Simulation summary

MnP-type NiSi (Pnma), (100) surface, 5.2 Å film
functional: DFT (PBE)
density of states within about 0.2 eV of the Fermi energy: 0.727 states/eV per atom

Ga3Al2AsSb4 (Imm2)
functional: DFT (PBEsol)
bulk elastic modulus: 55 GPa